DFT results

La6TeBr8 (space group R-3) by r²SCAN+rVV10 => ⟨q_Bader⟩(La) 1.46 e, ⟨q_Bader⟩(Te) -1.63 e, ⟨q_Bader⟩(Br) -0.89 e
La4Ru2Au (space group Cc) by r²SCAN => ⟨q_Bader⟩(La) 1.15 e, ⟨q_Bader⟩(Ru) -1.60 e, ⟨q_Bader⟩(Au) -1.40 e
MoRh2Zn2 (space group Cmmm) by r²SCAN => ⟨q_Bader⟩(Mo) 0.78 e, ⟨q_Bader⟩(Rh) -0.61 e, ⟨q_Bader⟩(Zn) 0.22 e
Li2Fe3SbO8 (space group P6_3mc) by r²SCAN+U => ⟨q_Bader⟩(Li) 0.90 e, ⟨q_Bader⟩(Fe) 1.92 e, ⟨q_Bader⟩(Sb) 3.03 e, ⟨q_Bader⟩(O) -1.32 e
Y2NiAl2 (space group Immm) by r²SCAN => ⟨q_Bader⟩(Y) 1.48 e, ⟨q_Bader⟩(Ni) -2.39 e, ⟨q_Bader⟩(Al) -0.29 e
BaLa2H8 (space group Immm) by r²SCAN => ⟨q_Bader⟩(Ba) 1.41 e, ⟨q_Bader⟩(La) 1.88 e, ⟨q_Bader⟩(H) -0.64 e
Nb3Ni2Si (space group Fd-3m) by r²SCAN => ⟨q_Bader⟩(Nb) 0.65 e, ⟨q_Bader⟩(Ni) -0.78 e, ⟨q_Bader⟩(Si) -0.39 e
Fe3NiAl4 (space group P4/mmm) by r²SCAN => ⟨q_Bader⟩(Fe) -0.96 e, ⟨q_Bader⟩(Ni) -2.04 e, ⟨q_Bader⟩(Al) 1.23 e
Li2USeS2 (space group C2/m) by r²SCAN => ⟨q_Bader⟩(Li) 0.91 e, ⟨q_Bader⟩(U) 2.04 e, ⟨q_Bader⟩(Se) -1.26 e, ⟨q_Bader⟩(S) -1.30 e
TlThBr5 (space group Immm) by r²SCAN+rVV10 => ⟨q_Bader⟩(Tl) 0.76 e, ⟨q_Bader⟩(Th) 2.46 e, ⟨q_Bader⟩(Br) -0.64 e
ScFeGe2 (space group Pbam) by r²SCAN => ⟨q_Bader⟩(Sc) 1.50 e, ⟨q_Bader⟩(Fe) 0.02 e, ⟨q_Bader⟩(Ge) -0.76 e
Rb2NpS4 (space group I4/mmm) by r²SCAN+rVV10 => ⟨q_Bader⟩(Rb) 0.84 e, ⟨q_Bader⟩(Np) 1.98 e, ⟨q_Bader⟩(S) -0.91 e
Sr2IrZn (space group Amm2) by r²SCAN => ⟨q_Bader⟩(Sr) 1.27 e, ⟨q_Bader⟩(Ir) -1.93 e, ⟨q_Bader⟩(Zn) -0.62 e
NbV3C2P2 (space group P3m1) by r²SCAN => ⟨q_Bader⟩(Nb) 1.51 e, ⟨q_Bader⟩(V) 1.40 e, ⟨q_Bader⟩(C) -1.74 e, ⟨q_Bader⟩(P) -1.11 e
LaCuSnSe3 (space group P2_1/m) by r²SCAN+rVV10 => ⟨q_Bader⟩(La) 1.78 e, ⟨q_Bader⟩(Cu) 0.31 e, ⟨q_Bader⟩(Sn) 1.00 e, ⟨q_Bader⟩(Se) -1.03 e
Na4InIr3S8 (space group R-3m) by r²SCAN => ⟨q_Bader⟩(Na) 0.86 e, ⟨q_Bader⟩(In) 1.36 e, ⟨q_Bader⟩(Ir) 0.60 e, ⟨q_Bader⟩(S) -0.83 e
Sr2MnRh3Sb4 (space group P-4m2) by r²SCAN => ⟨q_Bader⟩(Sr) 1.41 e, ⟨q_Bader⟩(Mn) 0.61 e, ⟨q_Bader⟩(Rh) -0.84 e, ⟨q_Bader⟩(Sb) -0.23 e
FeAl3 (space group Cmcm) by r²SCAN => ⟨q_Bader⟩(Fe) -3.80 e, ⟨q_Bader⟩(Al) 1.27 e
Ag2Cr2PS6 (space group C2/m) by r²SCAN => ⟨q_Bader⟩(Ag) 0.44 e, ⟨q_Bader⟩(Cr) 1.39 e, ⟨q_Bader⟩(P) 0.94 e, ⟨q_Bader⟩(S) -0.77 e
ScHfCu4 (space group F-43m) by r²SCAN => ⟨q_Bader⟩(Sc) 1.52 e, ⟨q_Bader⟩(Hf) 1.32 e, ⟨q_Bader⟩(Cu) -0.71 e
C11H9ClO4 (space group P21) by r²SCAN+rVV10 => ⟨q_Bader⟩(C) 0.37 e, ⟨q_Bader⟩(H) 0.08 e, ⟨q_Bader⟩(O) -1.15 e, ⟨q_Bader⟩(Cl) -0.24 e
Y3Sc7Rh4 (space group C2/m) by r²SCAN => ⟨q_Bader⟩(Y) 1.46 e, ⟨q_Bader⟩(Sc) 0.97 e, ⟨q_Bader⟩(Rh) -2.80 e
Zr4MnPd3 (space group P4/mmm) by r²SCAN => ⟨q_Bader⟩(Zr) 1.33 e, ⟨q_Bader⟩(Mn) -0.87 e, ⟨q_Bader⟩(Pd) -1.48 e
K2ThSnTe4 (space group P2/m) by r²SCAN+rVV10 => ⟨q_Bader⟩(K) 0.79 e, ⟨q_Bader⟩(Th) 2.05 e, ⟨q_Bader⟩(Sn) 0.78 e, ⟨q_Bader⟩(Te) -1.10 e